## Si [No. 227], Fe_Si at the extrinsic Frank partial, Burgers vector 1/3⟨111⟩, line along ⟨110⟩, fault plane (111), core structure: 5/7 ring, with every atom fourfold, one defect per 15.4 Å of line
HSE06 on r2SCAN geometries results
remark: the same calculation in r2SCAN missed its lab check
E_b to the dislocation (E_b > 0 attractive), E_F at midgap, q_core = 0, q_bulk = -1: 1.44 eV
dislocation binding energy of the defect with charge 0, positive if attractive: 1.62 eV